DFT results

Mg2CuO3 in Immm, #71 by r²SCAN+U → calculated density 4.74 g/cm^3, energy relative to competing phases 66 meV per atom
In2HgTe2 in P21/m, #11 by r2SCAN meta-GGA → calculated density 7.35 g/cm^3, energy relative to competing phases 108 meV per atom, atomisation energy per atom 2.24 eV atom⁻¹, density of states at the Fermi level 0.35 per eV per atom
CrPb3O6 in Cmc21, #36 by r2SCAN meta-GGA → calculated density 7.37 g/cm^3, energy relative to competing phases 20 meV per atom, atomisation energy per atom 4.46 eV atom⁻¹
cubic CrSr2SbO6 by r²SCAN+U → calculated density 6.02 g/cm^3, energy relative to competing phases 8 meV per atom
Co5Fe2Si in P4/mmm, #123 by r2SCAN meta-GGA → calculated density 8.14 g/cm^3, energy relative to competing phases 35 meV per atom, atomisation energy per atom 4.93 eV atom⁻¹, density of states at the Fermi level 0.69 per eV per atom
RhMnSi in Pnma, #62 by r2SCAN meta-GGA → calculated density 7.40 g/cm^3, energy relative to competing phases -86 meV per atom, atomisation energy per atom 5.17 eV atom⁻¹, density of states at the Fermi level 0.27 per eV per atom
Al2Fe3B2 in Cmmm, #65, spin-restricted by r2SCAN meta-GGA → calculated density 6.07 g/cm^3, atomisation energy per atom 4.97 eV atom⁻¹, density of states at the Fermi level 0.763 per eV per atom
AlSrSiN3 in P21, #4 by r²SCAN+rVV10 → calculated density 4.21 g/cm^3, energy relative to competing phases 1 meV per atom, atomisation energy per atom 5.68 eV atom⁻¹; vs measured: AlSrSiN3 (orthorhombic, Cmc21): density = 4.145 g/cm³ (calculated from X-ray cell)
CdAg2Br4 in I-42m, #121 by r²SCAN+rVV10 → calculated density 5.08 g/cm^3, energy relative to competing phases 77 meV per atom, atomisation energy per atom 2.56 eV atom⁻¹
LuMnSn2 in Pbam by r2SCAN meta-GGA → calculated density 8.81 g/cm^3, energy relative to competing phases -21 meV per atom, atomisation energy per atom 3.93 eV atom⁻¹, density of states at the Fermi level 0.46 per eV per atom
Hg3Te2S in P3m1, #156 by r²SCAN+rVV10 → calculated density 7.78 g/cm^3, energy relative to competing phases 52 meV per atom, atomisation energy per atom 1.83 eV atom⁻¹, density of states at the Fermi level 0.04 per eV per atom
GaBa2GeN in P21/m, #11 by r2SCAN meta-GGA → calculated density 5.29 g/cm^3, energy relative to competing phases -46 meV per atom, atomisation energy per atom 3.87 eV atom⁻¹
Sr12Zn2Co6O25 in C2/m by r²SCAN+U → calculated density 5.39 g/cm^3, energy relative to competing phases 27 meV per atom
Cd2Ge2Sb3N in C2, #5 by DFT (PBEsol) → calculated density 6.16 g/cm^3, energy relative to competing phases 180 meV per atom, density of states at the Fermi level 0.02 per eV per atom
orthorhombic MgCsH3 by r2SCAN meta-GGA → calculated density 3.07 g/cm^3, energy relative to competing phases -4 meV per atom, atomisation energy per atom 2.22 eV atom⁻¹
double hexagonal close-packed FeH by r2SCAN meta-GGA → calculated density 6.90 g/cm^3, energy relative to competing phases 71 meV per atom, atomisation energy per atom 3.43 eV atom⁻¹, density of states at the Fermi level 0.47 per eV per atom
VTi2O4 in C2/m, #12 by r²SCAN+U → calculated density 4.47 g/cm^3, energy relative to competing phases 37 meV per atom
PbCa2 in Pnma, #62 by r2SCAN meta-GGA → calculated density 4.88 g/cm^3, energy relative to competing phases -88 meV per atom, atomisation energy per atom 3.05 eV atom⁻¹
β-Si3N4 in P63/m, #176 by r2SCAN meta-GGA → calculated density 3.20 g/cm^3, energy relative to competing phases -500 meV per atom, atomisation energy per atom 6.02 eV atom⁻¹; vs measured: density = 3.1 g/cm³ (β, ceramic, hot-pressed); Si3N4 (α, P31c): cohesive energy = 3993.2 kJ/mol
TiFePt2 in I4/mmm by r2SCAN meta-GGA → calculated density 14.19 g/cm^3, energy relative to competing phases -22 meV per atom, atomisation energy per atom 5.95 eV atom⁻¹, density of states at the Fermi level 0.53 per eV per atom
Ru4Pt3 in I4/mmm by r2SCAN meta-GGA → calculated density 16.45 g/cm^3, energy relative to competing phases 1 meV per atom, atomisation energy per atom 6.05 eV atom⁻¹, density of states at the Fermi level 0.75 per eV per atom
AlBaNaH6 in Pnma, #62 by r2SCAN meta-GGA → calculated density 2.85 g/cm^3, energy relative to competing phases -2 meV per atom, atomisation energy per atom 2.71 eV atom⁻¹
W7Cr in Im-3m by r2SCAN meta-GGA → calculated density 17.99 g/cm^3, energy relative to competing phases 77 meV per atom, atomisation energy per atom 7.33 eV atom⁻¹, density of states at the Fermi level 0.36 per eV per atom
MnC4H2N8·6H2O in P-1, #2 by r²SCAN+rVV10 → calculated density 1.75 g/cm^3, energy relative to competing phases 185 meV per atom, atomisation energy per atom 4.25 eV atom⁻¹
Au4Ag5Li in P-1, #2 by r2SCAN meta-GGA → calculated density 13.01 g/cm^3, energy relative to competing phases 20 meV per atom, atomisation energy per atom 3.12 eV atom⁻¹, density of states at the Fermi level 0.27 per eV per atom
stannite-type SnHgCu2Se4 by r2SCAN meta-GGA → calculated density 6.41 g/cm^3, energy relative to competing phases -1 meV per atom, atomisation energy per atom 3.04 eV atom⁻¹, density of states at the Fermi level 0.01 per eV per atom; vs measured: density = 6.514 g/cm³ (tetragonal, calculated from lattice parameters, X-ray)
InAl2N3 in Cmc21 by r2SCAN meta-GGA → calculated density 4.92 g/cm^3, energy relative to competing phases 8 meV per atom, atomisation energy per atom 5.10 eV atom⁻¹
BeSr2N2 in C2/m, #12 by r2SCAN meta-GGA → calculated density 4.15 g/cm^3, energy relative to competing phases 60 meV per atom, atomisation energy per atom 4.32 eV atom⁻¹
RuDySr2O6 in P21/c, #14 by r²SCAN+rVV10 → calculated density 6.55 g/cm^3, energy relative to competing phases -34 meV per atom
GaNb4C2 in P63/mmc, #194 by r2SCAN meta-GGA → calculated density 7.68 g/cm^3, energy relative to competing phases 73 meV per atom, atomisation energy per atom 6.80 eV atom⁻¹, density of states at the Fermi level 0.56 per eV per atom
Ru3Si in P4/mmm, #123 by r2SCAN meta-GGA → calculated density 10.59 g/cm^3, energy relative to competing phases 77 meV per atom, atomisation energy per atom 6.13 eV atom⁻¹, density of states at the Fermi level 0.61 per eV per atom
RbLiS in P4/nmm by r2SCAN meta-GGA → calculated density 2.93 g/cm^3, energy relative to competing phases -28 meV per atom, atomisation energy per atom 3.15 eV atom⁻¹